First-principles data

crystal & space group & theory & average volume per atom [Å3/atom] \\
\hline
TaV$_{2}$C & C222$_{1}$ & r²SCAN & 13 \\